r2SCAN gives monoclinic ordered Hf0.5Zr0.5N in Pm a formation energy of -1.9 eV per atom.

PBEsol predicts that Cu3ZnO4 in Pmmm has a formation energy of -0.7 eV per atom.